First-principles data

Calculations on Fe1 La2 Mn1 O6 (#148) (+2% uniaxial strain along [0001], other dimensions held) with DFT (LDA) (remark: not the ground state) yield a density of states within about 0.2 eV of the Fermi level of 0.280 states/eV per atom, a spin polarisation near the Fermi level of -100 % and a largest spin moment on one atom of 3.799 μB.

With DFT-PBE, we obtain for CdSnSTe (P4/mmm) (on the lattice of PbSnSTe) a density of states within about 0.2 eV of the Fermi level of 0.211 states/eV per atom and a mean Fermi velocity of 6.469 10⁵ m/s.

Calculations on C1 Ge3 (#115) with DFT-PBEsol yield a density of states within about 0.2 eV of the Fermi level of 0.118 states/eV per atom.

With DFT-PBEsol, we obtain for Zr4GaAlC2 (P-6m2) a density of states within about 0.2 eV of the Fermi level of 0.345 states/eV per atom.